DFT results

We ran PBEsol on orthorhombic IrHfSi in Pnma and found that its E_form is -1.13 eV atom⁻¹.